| compound | case | method | remark | result |
|---|---|---|---|---|
| the aqueous cleavage of the Si-N bond of Si(NHSiH3)2F-NHSiH3 (a cluster model of silicon nitride) by water (helped by ethylenediamine) | 3 further explicit waters, etchant at 1 mol/L, a second alternative to the lowest path found, associative path | r²SCAN-D4/SMD//B3LYP-D4 | this method missed its lab check; ωB97M-V's Si-N barriers are far below those from measured etch rates | Gibbs free energy of activation ΔG‡ at 25 °C for the greatest climb from the reactants or any previously reached minimum 45.5 kJ/mol |
| aqueous cleavage of the Sb-O bond of Sb(OH)2-OSb(OH)2 (a cluster model of the native oxide of a III-V compound of Sb) by HF2⁻ | with 3 extra explicit water molecules and 1 M etchant, via an associative route other than the lowest route identified | LC-ωPBE-D3(BJ)/SMD//B3LYP-D4 | this method missed its lab check; rough, as a constrained structure stands in for a saddle | Gibbs free energy of activation ΔG‡ at 25 °C for the greatest climb from the reactants or any previously reached minimum 32.5 kJ/mol |
| the aqueous cleavage of the Si-O bond of SiF2-O in the ring SiF2O(SiH2O)3 (a cluster model of SiO2) by water (helped by H3PO4) | 3 further explicit waters, etchant at 1 mol/L, associative path | r²SCAN-D4/SMD//B3LYP-D4 | this method missed its lab check | Gibbs free energy of activation ΔG‡ at 25 °C for the greatest climb from the reactants or any previously reached minimum 47.1 kJ/mol; log10 of the reaction rate per bond in 1/s from the Eyring equation at 25 °C with 1 M etchant 4.5 |
| the aqueous cleavage of the Si-Si bond of SiH(SiH3)F-SiH3 (a cluster model of silicon) by water | 3 further explicit waters, in pure water, an alternative to the lowest path found, associative path | LC-ωPBE-D3(BJ)/SMD//B3LYP-D4 | this method missed its lab check | Gibbs free energy of activation ΔG‡ at 25 °C for the greatest climb from the reactants or any previously reached minimum 108.9 kJ/mol |